Within r²SCAN, LuSb2O4Cl (P4/mmm) is found to have an effective mass of electrons of 0.28 mₑ. InGa4PAs4 (Cm) was studied in r²SCAN, where its effective mass of electrons equals 0.05 mₑ. Within vdW-DF-C09, GaVO4 (gallium vanadate) (I-4) is found to have an effective mass of electrons of 2.72 mₑ. Within PBEsol, InAl2As2Sb (P3m1) is found to have an effective mass of electrons of 0.05 mₑ. BaCa2PBi (P4mm) was studied in vdW-DF3-opt2, where its effective mass of electrons equals 0.20 mₑ. Within mTASK, InGa7Se6S2 (P3m1) is found to have an effective mass of electrons of 0.26 mₑ. Ba3SrZn2P2Sb2 (Pm) was studied in r2SCAN+SOC, where its effective mass of electrons equals 0.58 mₑ. YNbO4 (Cmcm) was studied in vdW-DF-C09, where its effective mass of electrons equals 0.90 mₑ.